{"formula": "Ta2Ga3", "sg": "P4/m", "case": "(100) surface, 9.5 Å film", "xc": "r2SCAN", "work function φ [eV]": 3.93}
{"formula": "CoFe (001)", "sg": "Imma", "case": "film 7.9 angstroms in thickness", "xc": "r2SCAN", "work function φ [eV]": 4.90}
{"formula": "Ni₃SO₆", "sg": "R3", "case": "neutral V_Ni defect (site 2 of 3), simulation box of 40 atoms", "xc": "PBE", "total spin magnetic moment of the cell [μ_B]": 8, "largest local spin magnetic moment μ_spin [μ_B]": 1.399}
{"formula": "Pt₃Ni₄ (100)", "sg": "C2/m", "case": "film 5.3 angstroms in thickness", "xc": "PBE", "work function φ [eV]": 5.17}